Calculated properties

wurtzite GaN [P63mc], Sn on Ga's site next to a vacancy of N, charge +1, spin 1/2, about C1 symmetry, nucleus: Ga with 4 N at 1.93 to 1.95 Å, 3.13 Å from the atom with the most spin | PBEsol on HSE06 geometries | CQ(⁶⁹Ga): -4.69 MHz | local spin population from Voronoi analysis: 0.008 electrons
β-Ga2O3 [C2/m], N on O's site next to Zn on Ga's site, charge +3, spin 1/2, on the Ga site with 4 O at a mean 1.84 Å and the O site with 3 Ga at a mean 1.91 Å, about Cs symmetry, nucleus: Ga with 6 O at 1.86 to 2.25 Å, 2.62 Å from the atom with the most spin | HSE06 (remark: the sign means little, as η is near 1) | CQ(⁶⁹Ga): -35.1 MHz | ηQ: 0.97